First-principles data

Formula & Theory & Remark & E$_{seg}$ relative to the same defect in bulk CuAl$_{2}$ (negative = bound) [eV] \\
\hline
diffusion of the interstitial B along the (211) twin boundary in θ-CuAl2 & RPBE & not checked against measurements & -0.52 \\